First-principles data

Q: What does rev-vdW-DF2 give for the reaction Al(CH3CH(CH2)CH3)(hfac)* → Al(hfac)* + CH3CH(CH2)CH3* on Al/Cu-terminated η2-CuAl(001) (axes b < c < a) (hfac: hexafluoroacetylacetonate)?
A: The stretched Al-C bond length in the TS geometry (bond breaking) is 2.92 Å, the absolute value of the transition-state imaginary frequency, frozen slab is 79 1/cm, the total net Bader charge of the adsorbed species in the TS geometry is -1.71 e and the ZPE difference between transition state and initial state is -0.05 eV.

Q: What does rev-vdW-DF2 give for the reaction Al(C2H5)2(EtCp)* → Al(C2H5)2* + (EtCp)* on Al/Ru-terminated RuAl(110)?
A: The stretched Al-C bond length in the TS geometry (bond breaking) is 2.77 Å, the absolute value of the transition-state imaginary frequency, frozen slab is 125 1/cm, the total net Bader charge of the adsorbed species in the TS geometry is -0.07 e and the ZPE difference between transition state and initial state is 0.00 eV.

Task: estimate the rev-vdW-DF2 result for the reaction Al(CH₃)₃F* + ZrF₃* → Al(CH₃)₂F* + Zr(CH₃)F₃* on Al-terminated D023-ZrAl₃(110) (remark: the saddle is only one stage's, and another may be higher; DFT didn't follow the whole path).
Answer: stretched Al-C bond length in the TS geometry (bond breaking) 3.32 Å, C···Zr distance in the TS geometry (bond making) 2.27 Å, absolute value of the transition-state imaginary frequency, frozen slab 86 1/cm, total net Bader charge of the adsorbed species in the TS geometry -1.02 e and ZPE difference between transition state and initial state -0.01 eV